At the HSE06@PBE level, orthorhombic ordered Ge0.5Si0.5O2 (C222_1) ((010) plane strained biaxially by +0.5%) shows a calculated VBM–CBM gap of 6.32 eV.

At the PBEsol level, monoclinic cesium rhodium fluoride Cs3RhF6 (C2/m) shows a formation energy of -2.34 eV atom⁻¹.

At the BLYP level, HfIrFeB2 (I-4m2) shows an electronic density of states near the Fermi level (within about 0.2 eV) of 0.594 states/eV per atom.

At the r2SCAN level, ZrHfN2 (P3m1) (on the lattice of ZrTiN2) shows a mean distance to the closest neighbouring atom of 2.196 Å and a mean distance d_avg of the 6 nearest atoms from the Hf site of 2.189 Å.

According to PBEsol, ScZr8 (P6/mmm) has an electronic density of states near the Fermi level (within about 0.2 eV) of 0.700 states/eV per atom, a Voigt–Reuss–Hill shear modulus of 52.21 GPa, a Young's modulus (Voigt–Reuss–Hill average) of 132.8 GPa, an elastic tensor component C11 of 179.2 GPa, an elastic tensor component C12 of 66.71 GPa and an elastic tensor component C13 of 43.29 GPa.

According to PBEsol, PdCuAu6 (I4/mmm) has a volume of 16.0 Å^3/atom.

At the mTASK level, trigonal Mg2Pb2SSe3 (P3m1) shows an average electron effective mass of 0.61 m0.

At the PBEsol level, monoclinic potassium silver mercury sulfide KAgHgS2 (C2/m) (under biaxial strain of +3% in the (010) plane, other dimensions fixed) (remark: doubtful) shows an orientationally averaged effective hole mass (harmonic average) of 0.218 m0.